Simulation summary

LDA (VWN) predicts that Bi4CuPd3Sr2 (P-4m2) has a density of states within about 0.2 eV of the Fermi energy of 0.451 states/eV per atom.